DFT results

Task: estimate the hybrid DFT (HSE06) result for orthorhombic lithium chromium titanate (space group Imma).
Answer: computed band gap 3.45 eV

Task: estimate the DFT (r2SCAN) result for hexagonal TaIr3 intermetallic (space group P6_3/mmc).
Answer: density 21.23 g/cm³, energy above competing phases 14 meV/atom, cohesive energy 8.07 eV/atom and states at Fermi level 0.32 per eV per atom
As measured, TaIr3 (Pm-3m) has a density of 20.6 g/cm³ (approximate).

Task: estimate the DFT-PBE result for monoclinic K3BiO4 (potassium bismuth oxide) (space group P2/c).
Answer: density 4.47 g/cm³, energy above competing phases 15 meV/atom and cohesive energy 3.49 eV/atom

Q: What does r2SCAN+U give for monoclinic Fe6Co3Ge3O16 (space group Cm)?
A: The energy of formation is -1.62 eV per atom.

Task: estimate the DFT (r2SCAN) result for orthorhombic Na2FeO3 (sodium iron oxide) (space group Cmcm).
Answer: volume 15.4 Å³ per atom

Q: What does rev-vdW-DF2 give for Tl2SiS3 (space group P-1)?
A: The net moment is 0.00 μB per atom.

Q: What does DFT-PBEsol give for triclinic LiHgMoO4 (lithium mercury molybdenum oxide) (space group P-1)?
A: The Bader charge of O is -1.03 e.

Q: What does DFT-PBE give for NiAs-type cobalt monoantimonide (space group P6_3/mmc)?
A: The density is 8.86 g/cm³, the energy above competing phases is -14 meV/atom, the cohesive energy is 3.99 eV/atom and the states at Fermi level is 0.66 per eV per atom.
As measured, CoSb (P63/mmc) has a density of 8.8 g/cm³.

Task: estimate the DFT-PBE result for orthorhombic CdVO3 (cadmium vanadium oxide) (space group Pnma).
Answer: density 5.02 g/cm³, energy above competing phases 51 meV/atom and cohesive energy 4.97 eV/atom

Q: What does DFT (r2SCAN) give for monoclinic Mn5NiGa3 intermetallic (space group C2/m)?
A: The volume is 13.9 Å³ per atom.

Task: estimate the r2SCAN+rVV10 result for orthorhombic Cd3AsAt3 (space group Amm2).
Answer: density 6.21 g/cm³

Q: What does hybrid DFT (HSE06) give for Rh2O3(II)-type gallium(III) oxide?
A: The computed band gap is 4.30 eV.
Measurements on Ga2O3 (C2/m) find a band gap of 4.8 eV (approximate).

Q: What does DFT-PBE give for monoclinic Na2Cu2TiSe4 (sodium copper titanium selenide) (space group Cm)?
A: The net moment is 0.00 μB per atom.

Q: What does r2SCAN+rVV10 give for trigonal RbBe3H7 (rubidium beryllium hydride) (space group P3m1)?
A: The density is 1.65 g/cm³ and the cohesive energy is 2.68 eV/atom.

Task: estimate the DFT (r2SCAN) result for tetragonal KMg2As2 (potassium magnesium arsenide) (space group I4/mmm).
Answer: energy of formation -0.68 eV per atom

Q: What does r2SCAN+U give for monoclinic Li2CrO3 (lithium chromium oxide) (space group C2/c)?
A: The computed band gap is 0.56 eV.